Calculated properties

Task: estimate the HSE06 result for BiSbTe₃ (space group C2/m) (67% unlike-species pairs, C2/m ordering) (remark: doubtful: it includes the strain energy of another functional's geometry).
Answer: total energy with respect to the C2/m configuration with 56% unlike-atom pairs 1.936 meV/atom

Q: What does PBE give for BaSrCuO3 (space group Imm2)?
A: The total energy with respect to the C2/m configuration with 56% unlike-atom pairs is 7.964 meV/atom.

Q: What does LAK give for BiSbSeTe2 (space group C2/m) (C2/m order with 67% unlike pairs) (remark: doubtful: it includes the strain energy of another functional's geometry)?
A: The total energy with respect to the C2/m configuration with 56% unlike-atom pairs is -0.594 meV/atom.